At the vdW-DF level, a nanosheet of WSeTe shows a computed direct band gap of 1.512 eV.
At the LAK level, orthorhombic TiNbCuRuAl₄ [Pmm2] (1/1 SL) shows a near-Fermi-level density of states (DOS, window half-width ≈ 0.4 eV) of 0.518 states/eV per atom.
According to WC, orthorhombic Ti₂PdPtGeSi [Pmm2] (1/1 SL) has a harmonic mean of the directional hole effective masses of 0.787 mₑ.
According to PBE+D3(BJ), orthorhombic MgCdZn₂S₃Te [Pmm2] (3/3 SL) (remark: doubtful: it includes the strain energy of another functional's geometry) has an enthalpy of formation of -0.80 eV per atom.
According to MACE-MPA-0 (machine-learned potential), cubic Ta₂MoCo [Fm-3m] has an enthalpy of formation of -0.16 eV per atom.
At the rev-vdW-DF2 level, TaNbS2Te2 [P3m1] shows a volume per atom of 23.2 Å3/atom.
According to PET-OMat-S (machine-learned potential), GaAlBiSb [P3m1] (4 + 4 superlattice) has a volume per atom of 31.9 Å3/atom.
At the rev-vdW-DF2 level, a nanosheet of WO₂ (two monolayers stacked with a 180° twist, oxygen over hollow sites) shows an a-axis lattice constant of 2.831 angstrom, an average distance from each atom to its closest neighbor of 2.051 angstrom, a separation of the outermost nuclei along the surface normal of 7.503 angstrom and an interlayer separation d (center to center) of 5.024 angstrom.
According to GW (G₀W₀@PBEsol), cubic perovskite CsPbF₃ has a computed bandgap energy of 4.39 eV.
At the PBE+D3(BJ) level, a sheet of InS (two layers, turned 180°, S over a hollow) shows a computed bandgap energy of 1.38 eV.
According to PBE+D3(BJ), a nanosheet of InTe has a conduction band minimum below the vacuum level of 3.83 eV.
At the PBEsol level, hexagonal TaInS₂ [P-6m2] shows a near-Fermi-level density of states (DOS, window half-width ≈ 0.4 eV) of 0.328 states/eV per atom.
At the SCAN level, monoclinic YScAl₂N₄ [Cm] (remark: doubtful: it includes the strain energy of another functional's geometry) shows an enthalpy of formation of -1.59 eV per atom.
According to PBE, monoclinic Sb₃AlAs₂P₂ [Pm] (2/2 SL) has an average distance d_avg from As to the 3 nearest atoms of 2.688 angstrom and an average distance d_avg from P to the 3 nearest atoms of 2.597 angstrom.
According to r²SCAN, a nanosheet of TaSTe (180°-twisted bilayer, S-on-S stacking) (remark: doubtful) has a workfunction of 4.24 eV.
At the PW91 level, Fe2Pt4CuNi [P4/mmm] (1 + 1 superlattice) (remark: not the ground state) shows a magnetic moment per atom of 1.11 μ_B/atom.
According to revTPSS, a nanosheet of ScSbSe₂Te (2L, twist angle 0°, Te aligned over a subsurface Se atom) (remark: doubtful) has a workfunction of 3.85 eV.
At the PBEsol level, KLaHf2O6 [P4/mmm] shows a density of 7.717 g/cm^3, an average distance from each atom to its closest neighbor of 2.197 angstrom, an a-axis lattice constant of 4.064 angstrom, a lattice parameter c of 8.221 angstrom and an average distance d_avg from Hf to the 6 nearest atoms of 2.053 angstrom.
At the PBE+D3(BJ) level, a nanosheet of InGaSSe shows a computed bandgap energy of 1.91 eV.
According to HSE06@PBE, CsLuSeS [P21/m] (2 + 2 superlattice) has a computed bandgap energy of 2.75 eV.
At the PW91 level, orthorhombic Pd₂GeSi [Pmn2₁] shows a computed bandgap energy of 0.00 eV.
According to PBEsol, orthorhombic InGaPAs [Pmm2] (3/3 SL) has a harmonic mean of the directional hole effective masses of 0.078 mₑ, a G_VRH of 36.38 GPa, a modulus of elasticity (Hill average) of 92.61 GPa, a Poisson's ratio from the Hill-averaged bulk and shear moduli of 0.273, an empirically predicted hardness H_V of 5.494 GPa and a longitudinal sound velocity v_l (polycrystalline) of 4.809 km/s.
At the PBEsol+D3(BJ) level, Al3Ga3P4As2 [Cm] (2 + 2 superlattice) shows a harmonic mean of the directional hole effective masses of 0.261 mₑ.
According to LDA, monoclinic K₄Cl₂IBr [P2/c] (2/2 SL) has a density of 2.818 g/cm^3, an average distance from each atom to its closest neighbor of 3.080 angstrom, an a-axis lattice constant of 7.794 angstrom, a unit cell dimension b of 8.967 angstrom, a lattice parameter c of 7.763 angstrom and an angle β between the conventional lattice vectors a and c of 109.4 °.